DFT results

Within DD-RSH-CAM, barium replacing gallium in zinc-blende gallium(III) phosphide in F-43m is found to have a closest barium–phosphorus distance, charge state +1 of 2.85 Å, an off-center displacement of Ba (charge state +1) of 1.16 Å, a closest barium–phosphorus distance, charge state 0 of 2.81 Å, an off-center displacement of Ba (charge state 0) of 1.02 Å, a closest barium–phosphorus distance, charge state -1 of 2.87 Å and an off-center displacement of Ba (charge state -1) of 0.98 Å.